{"formula": "the reaction MoO(C2H4)Cl3* → MoOCl3* + C2H4* on Mo(110)", "xc": "harmonic transition-state theory on optB88-vdW//rev-vdW-DF2", "remark": "the same calculation in rev-vdW-DF2 missed its lab check on barriers; only an estimate, as no saddle converged", "log10 of the rate constant of the forward reaction in s⁻¹ at 200 °C": 2.7, "log10 of the rate constant of the forward reaction in s⁻¹ at 300 °C": 4.9, "log10 of the rate constant of the forward reaction in s⁻¹ at 400 °C": 6.3, "log₁₀(k_−1/s⁻¹), reverse step, per site with θ = 1 for each reacting adsorbate, T = 300 °C": -1.6}
{"formula": "the gas-phase reaction SiHMe3 + NH3 → SiHMe2(NH2) + CH4", "xc": "PBE0-D3(BJ)", "ΔH_298K for the reaction [kJ/mol]": -51.3, "entropy of reaction at 298 K and 1 bar [J/(mol K)]": 1}